Hf at the (10-11)[1-210] symmetric tilt grain boundary in hcp Ru (one solute atom per 0.66 nm²) was studied in r2SCAN (remark: not checked against measurements), where its surface binding energy of the solute relative to a substitutional site in bulk Ru, negative for binding, for the site inherited from the cleaved boundary equals -0.84 eV.